amorphous InGaZnO_x (In/Ga/Zn molar ratio 4/1/1), In atom (bonded to 4 O; 3.79 Å from the defect) at an O vacancy (charge 0; the missing O was bonded to 2 In, 1 Ga and 1 Zn; nearest metals Ga at 1.3 Å, In at 2.0 Å, In at 2.4 Å, Zn at 2.5 Å and In at 3.5 Å) by r²SCAN (remark: not checked against measurements; a learned potential made the glass; with the core hole its sign may differ) -> In 1s binding energy shift without final-state effects, relative to the In average in the defect-free film 0.18 eV, initial-state In 1s core-level binding energy shift relative to the same atom in the defect-free structure -0.06 eV
amorphous ternary oxide containing indium and gallium in a mole ratio of 1 to 2, O atom (bonded to 2 In and 1 Ga at 1.79 to 2.14 Å), quenched structure 2, no defects by r2SCAN with semicore states (remark: such values missed their lab check; a learned potential made the glass) -> ¹⁷O QCC (C_Q) 4.74 MHz